r2SCAN + SOC + Boltzmann transport with a constant mean free path run on Ca3Ga5 (space group Cmcm), r2SCAN-relaxed structure, a < b < c (remark: not checked against measurements) finished: transverse orbital magnetoresistance Δρ/ρ at Bλ = 100 T nm (averaged over three axes) = 2.2 %, transverse orbital magnetoresistance Δρ/ρ at Bλ = 1000 T nm (averaged over three axes) = 67 %, three-axis-averaged longitudinal orbital magnetoresistance at Bλ = 100 T·nm = 0.64 %, three-axis-averaged longitudinal orbital magnetoresistance at Bλ = 1000 T·nm = 10 %
HSE06 + Boltzmann transport with a constant mean free path run on PuNi3-type YIr3, after r2SCAN structural relaxation (remark: not checked against measurements) finished: transverse orbital magnetoresistance Δρ/ρ at Bλ = 100 T nm (averaged over three axes) = 3.1 %, transverse orbital magnetoresistance Δρ/ρ at Bλ = 1000 T nm (averaged over three axes) = 67 %, three-axis-averaged longitudinal orbital magnetoresistance at Bλ = 100 T·nm = 1.4 %, three-axis-averaged longitudinal orbital magnetoresistance at Bλ = 1000 T·nm = 23 %
r2SCAN + Boltzmann transport with a constant mean free path run on L12 NaPb3, after r2SCAN structural relaxation (remark: not checked against measurements) finished: transverse orbital magnetoresistance Δρ/ρ at Bλ = 100 T nm (averaged over three axes) = 2.2 %, transverse orbital magnetoresistance Δρ/ρ at Bλ = 1000 T nm (averaged over three axes) = 41 %, three-axis-averaged longitudinal orbital magnetoresistance at Bλ = 100 T·nm = 1.0 %, three-axis-averaged longitudinal orbital magnetoresistance at Bλ = 1000 T·nm = 19 %
LAK + Boltzmann transport with a constant mean free path run on Lu5Si3 (space group P63/mcm), after r2SCAN structural relaxation (remark: not checked against measurements) finished: transverse orbital magnetoresistance Δρ/ρ at Bλ = 100 T nm (averaged over three axes) = 2.0 %, transverse orbital magnetoresistance Δρ/ρ at Bλ = 1000 T nm (averaged over three axes) = 42 %, three-axis-averaged longitudinal orbital magnetoresistance at Bλ = 100 T·nm = 0.71 %, three-axis-averaged longitudinal orbital magnetoresistance at Bλ = 1000 T·nm = 13 %